- RhSbSe4, As-for-Se substitution (AsSe) (next to 1 Rh and 2 Sb) in a sheet, 1 in 24: HSE06 CBM depth below vacuum 5.79 eV
- ordered MoS0.5Te1.5 (space group No. 31), 2D sheet, 1 layer: rev-vdW-DF2 (remark: doubtful) CBM depth below vacuum 3.83 eV
- HgAg2GeSeTe3 (space group No. 8), (010) surface, 8.9 Å film: PBEsol CBM depth below vacuum 4.33 eV
- In2HfO5, (001) film, about 11 Å thick (on the ordered crystal's own axes): rev-vdW-DF2 CBM depth below vacuum 4.36 eV
- KCuS (space group Pnma), (001) surface, 9.3 Å film: PBEsol+D3 CBM depth below vacuum 2.05 eV
- strontium phosphide Sr3P2 (space group No. 164), (10-10) surface, 13.2 Å film: HSE06 CBM depth below vacuum 3.29 eV
- In2Ga3P2Sb3 (space group Cm), (010) surface, 8.5 Å film: r2SCAN+D3(BJ)-ATM CBM depth below vacuum 3.89 eV
- Ag2SnTe3 (space group Cmc21), (100) surface, 6.7 Å film: r²SCAN CBM depth below vacuum 4.38 eV
- CdZn2S3 (space group Imm2), (100) surface, 3.9 Å film: rev-vdW-DF2 CBM depth below vacuum 3.72 eV
- TlCO2H, (001) film, about 9 Å thick, with S for the outermost O: PBEsol CBM depth below vacuum 3.70 eV
- RbK4F5 (space group C2/m), (110) surface, 10.8 Å film: r²SCAN CBM depth below vacuum 0.57 eV
- ordered Hg0.5Zn0.5O (space group No. 166), (10-10) surface, 5.5 Å film: HSE06 CBM depth below vacuum 4.71 eV
- hafnium tin sulfide HfSn2S6 (space group No. 162), 2D sheet, 3 layers: HSE06+D3 CBM depth below vacuum 5.58 eV
- IrCs2FCl5 (space group No. 107), (100) surface, 3.6 Å film: HSE06 CBM depth below vacuum 5.09 eV
- In3AsSSe2 (space group No. 31), (100) surface, 6.2 Å film: HISS CBM depth below vacuum 4.27 eV
- Pt3SeS5, sheet: rev-vdW-DF2 (remark: doubtful) CBM depth below vacuum 4.58 eV
- AgCdAlTe3 (space group Cm), (010) surface, 6.6 Å film: HISS+SOC CBM depth below vacuum 3.91 eV
- FeC6Sn2N6 (space group No. 147), 2D sheet, 2 layers: r2SCAN+D3(BJ) CBM depth below vacuum 1.54 eV
- zirconium tungsten oxide ZrW2O8 (space group No. 164), 2D sheet, 1 layer: rVV10 CBM depth below vacuum 5.46 eV
- delafossite AlCuO2 (space group No. 166), (11-20) surface, 7.1 Å film: r²SCAN CBM depth below vacuum 2.76 eV
- ordered In0.6Al0.4P0.6Sb0.4 (space group No. 160), (11-20) surface, 6.3 Å film: r²SCAN CBM depth below vacuum 4.62 eV
- SrCaGe (space group P4/nmm), (100) surface, 17.1 Å film: PBEsol+D3(BJ) CBM depth below vacuum 2.73 eV
- ordered In0.8Al0.2P0.4Sb0.6 (space group No. 44), (010) surface, 4.4 Å film: WC CBM depth below vacuum 4.04 eV
- WSTe, 2D sheet: LDA (remark: doubtful) CBM depth below vacuum 4.82 eV
- ordered Cd0.8Hg0.2Se (space group No. 160), (11-20) surface, 6.5 Å film: LDA CBM depth below vacuum 4.45 eV
- barium iridium phosphide BaIrP (space group No. 64), (001) surface, 7.7 Å film: r2SCAN+SOC CBM depth below vacuum 3.77 eV
- ordered Hf0.5Zr0.25Ti0.25Se2 (space group No. 12), 2D sheet, 3 layers: rVV10 CBM depth below vacuum 5.43 eV
- Cu2SiS3, slab model of the (010) surface, about 11 Å thick (on the ordered crystal's own axes), with Se for the outermost S: PBEsol CBM depth below vacuum 4.23 eV
- cesium tin mercury telluride Cs2SnHg2Te4 (space group No. 12), (100) surface, 8.1 Å film: vdW-DF3-opt2 CBM depth below vacuum 3.65 eV
- calcium bismuth fluoride CaBi2F8 (space group No. 139), (100) surface, 8.4 Å film: WC CBM depth below vacuum 3.74 eV
- ordered Ga0.2Al0.8Sb (space group No. 119), (100) surface, 4.4 Å film: TASK CBM depth below vacuum 3.22 eV
- CdHgSSe (space group Pmn21), (100) surface, 8.5 Å film: LDA CBM depth below vacuum 4.84 eV